Computed values

Q: What does LDA give for MgRh2Si [Fm-3m]?
A: The calculated band gap is 0.00 eV.